First-principles data

formula, symmetry, system, method, density of states within about 0.2 eV of the Fermi level [states/eV per atom]
In2B3Sb5, Fmm2, at 0.5 GPa, DFT (LDA), 0.401